Computed values

When LiBaInSb2 (lithium barium indium antimonide) (P2/m) is calculated with PBE, the volume is 32.6 Å³ per atom.
We ran HSE06 on Rb2HgF4 (rubidium mercury fluoride) (Amm2) and found that its volume is 19.6 Å³ per atom.
We ran r²SCAN on Zr5CuP3 (zirconium copper phosphide) (Amm2) and found that its volume is 17.4 Å³ per atom.
When FeVOF6 (Cmc21) is calculated with r²SCAN+rVV10, the volume is 13.6 Å³ per atom.